Computed values

According to PET-MAD-S 1.6 (machine-learned potential), marcasite-type FeSe$_{2}$ (Pnnm, no. 58) has a modulus of rigidity (Hill average) of 90.80 GPa, an E$_{Hill}$ of 216.3 GPa, a polycrystalline Poisson's ratio ν (Hill average) of 0.191, a longitudinal wave speed c$_{L}$ in a polycrystal of 5.765 km s⁻¹, a transverse wave speed c$_{T}$ in a polycrystalline solid of 3.562 km s⁻¹ and a Debye temperature (elastic) of 459.1 K. As measured, FeSe2 (Pnnm) has a Debye temperature of 366 K (calorimetric).
At the PBE+D3(BJ) level, hexagonal InGaSe$_{2}$ (P$\bar{6}$m2, no. 187) shows a modulus of rigidity (Hill average) of 14.85 GPa, an E$_{Hill}$ of 38.00 GPa, a single-crystal elastic constant C11 of 70.06 GPa, a single-crystal elastic constant C12 of 27.21 GPa and a single-crystal elastic constant C13 of 11.95 GPa.
According to SevenNet-0 (machine-learned potential), La2PdTi3O10 (I-4m2) has a modulus of rigidity (Hill average) of 49.96 GPa, an E$_{Hill}$ of 130.0 GPa, a single-crystal elastic constant C11 of 278.2 GPa, a single-crystal elastic constant C12 of 71.77 GPa, a single-crystal elastic constant C13 of 79.26 GPa and a single-crystal elastic constant C33 of 97.19 GPa.
At the DFT-PBEsol level, GaInSb2 (P3m1) shows a modulus of rigidity (Hill average) of 23.90 GPa, an E$_{Hill}$ of 61.09 GPa, a single-crystal elastic constant C11 of 79.34 GPa, a single-crystal elastic constant C12 of 31.44 GPa, a single-crystal elastic constant C13 of 23.53 GPa and a single-crystal elastic constant C33 of 97.28 GPa.
At the MACE-MPA-0+D3(BJ) (machine-learned potential) level, rhombohedral ScAl$_{3}$O$_{6}$ (R3, no. 146) shows a modulus of rigidity (Hill average) of 116.8 GPa, an E$_{Hill}$ of 295.9 GPa, a single-crystal elastic constant C11 of 406.2 GPa, a single-crystal elastic constant C12 of 165.6 GPa, a single-crystal elastic constant C13 of 114.0 GPa and a single-crystal elastic constant C33 of 330.1 GPa.
At the MACE-MPA-0 (machine-learned potential) level, rhombohedral La$_{5}$YO$_{9}$ (R3, no. 146) shows a modulus of rigidity (Hill average) of 29.93 GPa, an E$_{Hill}$ of 82.34 GPa, a single-crystal elastic constant C11 of 186.5 GPa, a single-crystal elastic constant C12 of 117.1 GPa, a single-crystal elastic constant C13 of 73.93 GPa and a single-crystal elastic constant C33 of 129.0 GPa.
At the MACE-MPA-0 (machine-learned potential) level, monoclinic VFeB$_{8}$ (P2/m, no. 10) shows a modulus of rigidity (Hill average) of 221.8 GPa and an E$_{Hill}$ of 528.9 GPa.
According to PET-MAD-S 1.6 (machine-learned potential), monoclinic Au$_{3}$CuBi$_{4}$ (P2/m, no. 10) has a modulus of rigidity (Hill average) of 18.85 GPa, an E$_{Hill}$ of 52.34 GPa, a polycrystalline Poisson's ratio ν (Hill average) of 0.389, a longitudinal wave speed c$_{L}$ in a polycrystal of 2.872 km s⁻¹, a transverse wave speed c$_{T}$ in a polycrystalline solid of 1.226 km s⁻¹ and a Debye temperature (elastic) of 141.7 K.
According to DFT-PBEsol, zinc blende SiSn has a modulus of rigidity (Hill average) of 38.56 GPa, an E$_{Hill}$ of 95.74 GPa, a single-crystal elastic constant C11 of 98.39 GPa, a single-crystal elastic constant C12 of 43.42 GPa and a single-crystal elastic constant C44 of 48.38 GPa.
According to SevenNet-0 (machine-learned potential), rhombohedral Pb$_{7}$S$_{4}$Se$_{3}$ (R$\bar{3}$m, no. 166) has a modulus of rigidity (Hill average) of 21.16 GPa, an E$_{Hill}$ of 55.03 GPa, a single-crystal elastic constant C11 of 73.28 GPa, a single-crystal elastic constant C12 of 27.58 GPa, a single-crystal elastic constant C13 of 37.55 GPa and a single-crystal elastic constant C33 of 61.82 GPa.
According to MACE-MPA-0+D3(BJ) (machine-learned potential), rhombohedral Li$_{2}$SbTaO$_{6}$ (R3, no. 146) has a modulus of rigidity (Hill average) of 38.99 GPa, an E$_{Hill}$ of 100.9 GPa, a single-crystal elastic constant C11 of 204.5 GPa, a single-crystal elastic constant C12 of 84.29 GPa, a single-crystal elastic constant C13 of 20.43 GPa and a single-crystal elastic constant C33 of 123.2 GPa.
According to SevenNet-0 (machine-learned potential), trigonal Pb$_{2}$SnS$_{3}$ (P$\bar{3}$m1, no. 164) has a modulus of rigidity (Hill average) of 21.38 GPa, an E$_{Hill}$ of 56.19 GPa, a single-crystal elastic constant C11 of 78.64 GPa, a single-crystal elastic constant C12 of 32.31 GPa, a single-crystal elastic constant C13 of 41.45 GPa and a single-crystal elastic constant C33 of 64.96 GPa.